At the HSE06 level, Ti at the Hf position complexed with Zr at the Hf position in hafnium oxide (HfO$_{2}$) (No. 29) (charge +1, spin 1/2, about C1 symmetry, nucleus: O with 3 Hf at 2.05 to 2.15 Å, 2.71 Å from the atom with the most spin) (remark: a lower, rearranged state exists; the electron may be partly the host's own) shows an isotropic ¹⁷O hyperfine coupling a of -5.85 MHz, an axial ¹⁷O hyperfine coupling b (A∥ = a + 2b) of -6.45 MHz, a quadrupole coupling eQVzz/h of ¹⁷O of 1.08 MHz, a field-gradient asymmetry η of 0.67, a net spin on the atom (in its Voronoi cell) of 0.035 electrons and a net s spin on the atom (in its PAW sphere) of 0.001 electrons.